compound, symmetry, case, method, remark, result
a-InGaZnO (In:Ga:Zn = 1:1:4), -, O vacancy holding two H (charge +2), r²SCAN, "not checked against measurements; a learned potential made the glass; without the cell's charged background, about 0.2 eV higher per unit of positive charge; with the core hole its sign may differ; some sites aren't minima in HSE06", "initial-state O 1s binding-energy shift (averaged over the O other than a hydroxyl's within 4 Å of the defect, relative to the same atoms without it, mean over 6 sites) 0.15 eV; initial-state O 1s binding-energy shift (averaged over the O other than a hydroxyl's within 4 Å of the defect, relative to the same atoms without it, lowest of 6 sites) 0.05 eV; initial-state O 1s binding-energy shift (averaged over the O other than a hydroxyl's within 4 Å of the defect, relative to the same atoms without it, highest of 6 sites) 0.19 eV"
"single silver adatom at an A-type step, with its square microfacet, on Os(0001)", -, -, transition-state theory on r²SCAN+rVV10, this method missed its lab check on barriers, rate per path of hopping along the step's foot (25 °C) 1.7e+06 s⁻¹; rate per path of hopping along the step's foot (100 °C) 3.1e+07 s⁻¹; rate per path of hopping along the step's foot (250 °C) 8.6e+08 s⁻¹; rate per path of hopping along the step's foot (400 °C) 5.4e+09 s⁻¹
Si-rich a-SiN:H with 13 at.% H (Si₅₂N₅₆H₁₆ model), -, "reaction Si-Si + H2 → Si-H + H-Si of one molecule with one Si-Si bond, lowest found in a search over such bonds", rev-vdW-DF2 on r²SCAN+rVV10 geometries, the same calculation in r2SCAN+rVV10 missed its lab check on reaction energies; the glass is a bond-switching model, "reaction energy (from the free gas and the empty glass, negative if favourable) -0.41 eV"
dysprosia, No. 206, "Ba incorporated on the Dy sublattice (BaDy), on the 8a site with 6 O neighbours at a mean 2.28 Å, in the growth that favours it most, with chemical potentials relative to the elements of -4.64 eV for Ba and -7.83 eV for Dy", r²SCAN with HSE06 band edges, the guest's 4f shell is frozen; not checked against measurements, formation energy with Fermi level at valence band top (charge +1) 1.77 eV; formation energy with Fermi level at valence band top (charge -1) 3.38 eV; formation energy with Fermi level in mid gap 0.66 eV
added chlorine atom in amorphous Mo₂C, -, mean over cells, r²SCAN on a learned potential's geometries, "a learned potential made the glass; too high, as those sites weren't relaxed in DFT", median energy of its other sites above the most stable 3.35 eV
monoclinic gallium(III) oxide, -, "Ga monovacancy (VGa), charge +1, spin 1, on the Ga site with 4 O at a mean 1.84 Å, about C1 symmetry, nucleus: O with 1 O at 1.31 Å and 1 Ga at 2.17 Å, 6.62 Å from the atom with the most spin", HSE06, "a lower, rearranged state exists; the state is in doubt", net p spin on the atom (in its PAW sphere) 0.481 electrons
adsorbate-free buckled-dimer Si(100)-p(2×2) surface, -, "one impact of a neutral 25 eV C atom, incident along the normal, on a line that passes 1.79 Å from Si at the top and 0.84 Å from Si 1.4 Å below the top, slab at 0 K, at the moment of the greatest force on the projectile", r²SCAN, "not checked against measurements; one trajectory, not a mean", potential energy (relative to the slab at rest and the projectile far away) 7.58 eV
"distorted, bare (100) slab of cubic TaN", -, "surface Ta atom (bonded to 5 N, and to N of the adsorbate; 0.6 Å below the adsorbate-free surface's top heavy atom; one of 2 alike) beside intact adsorbed SiH2(NEt2)2, coverage 0.65 per nm²", PBEsol ΔSCF on r²SCAN+rVV10 geometries, "its lab check passed, but had no case like this; the thin slab distorts; the surface is metastable, as it has a lower form; the slab is probably too thin, so it may be 0.4 eV off", core-level Ta 4f7/2 binding-energy shift (relative to the substrate's own line) -0.22 eV
HfO2, Pca21, "N on O's site, on the O site with 4 Hf neighbours at a mean 2.18 Å, net spin 1 μB at charge 0 and 0 μB at charge -1, in a metastable form at charge 0", HSE06, such values missed their lab check, emission width at 0 K (electron capture at charge 0) 0.53 eV
amorphous Ga-Zn oxide (Ga:Zn = 2:1), -, "Zn atom (bonded to 5 O and 1 H; to 5 O without the defect; 1.82 Å from the defect) at interstitial H (charge -1; as H on metal; nearest metals Ga at 1.6 Å, Zn at 1.8 Å, Ga at 2.9 Å, Ga at 3.2 Å and Zn at 3.2 Å)", HSE06 on r²SCAN geometries, such values missed their lab check; a learned potential made the glass; usually not the lowest form at this charge, quadrupole coupling C_Q of ⁶⁷Zn -22.3 MHz
clean (110) facet of InP, -, "etch step HCl(g) → Cl (on 1 In) + H (on 1 P) (HCl splitting its H-Cl bond, starting over In and P), 1.47 nm² cell", r²SCAN+rVV10, "its k-points omit Γ, so the gap may be too wide", "highest occupied level of the slab (before the step, relative to vacuum) -5.66 eV; lowest unoccupied level of the slab (before the step, relative to vacuum) -3.80 eV"
reaction Ni(CH2CHCH2)(Cp)* → Ni(CH2CHCH2)* + (Cp)* on Si-terminated NiSi2(111) precovered with 5.2 CH3 per nm², -, 1.15 nm² cell, harmonic transition-state theory on r²SCAN+rVV10//rev-vdW-DF2, "the same calculation in rev-vdW-DF2 missed its lab check on clean surfaces' barriers; DFT didn't follow the whole path; may be too fast, as any rise to the separated fragments isn't counted", "log10 of the forward rate constant in s⁻¹ (200 °C) 6.8; log10 of the forward rate constant in s⁻¹ (300 °C) 8.1; log10 of the forward rate constant in s⁻¹ (400 °C) 9.0; log10 of the reaction probability per collision from the gas (300 °C, if the layer doesn't block it) -3.6"
"rearranged form of hydroxylated tetragonal SrTiO3(001), SrO-ended, with OH that bridge two Sr and lattice OH, after replacing 1.7 OH per nm² by Br", -, "reaction OH(surface) + 1/2 Br2(g) → Br(surface) + 1/2 O2(g) + 1/2 H2(g), 1.21 nm² cell", rev-vdW-DF2//r²SCAN+rVV10, not checked against measurements, mean reaction energy (from zero up to this coverage) 0.90 eV
gas-phase protolytic ligand exchange between HfI₄ and (CH₃)₃CNH₂ forming Hf((CH₃)₃CNH)I3 and HI, -, -, ωB97M-V//ωB97X-D3(BJ), this method missed its lab check on activation energies, "activation enthalpy at 298 K (from separated reactants, singlet path) 48.3 kJ/mol"
gaseous CoCp(C2H4)2, -, name: (cyclopentadienyl)bis(ethylene)cobalt, G0W0@ωB97X-D3(BJ)//ωB97X-D3(BJ), not checked against measurements, "binding energy of occupied level 19 (counted from the highest, with levels of like energy grouped) 18.0 eV; binding energy of occupied level 20 (counted from the highest, with levels of like energy grouped) 18.8 eV; binding energy of occupied level 21 (counted from the highest, with levels of like energy grouped) 19.2 eV; binding energy of occupied level 22 (counted from the highest, with levels of like energy grouped) 22.6 eV; binding energy of occupied level 23 (counted from the highest, with levels of like energy grouped) 23.5 eV; binding energy of occupied level 24 (counted from the highest, with levels of like energy grouped) 24.0 eV"
α-cristobalite SiO2(101) with 4.9 single silanols per nm², -, "band of the symmetric C-H stretch of CH3 bonded to Si (3 modes per cell) at the reacting site before the step O-SiMe3* + AlCl3 → O-AlCl2* + SiMe3Cl (earlier: SiMe3(NMe2) binds at O-H and loses NMe2 as HNMe2), 1.6 nm² cell", PBEsol, not checked against measurements, "infrared intensity (per cell, field normal to the surface) 1.6 km/mol"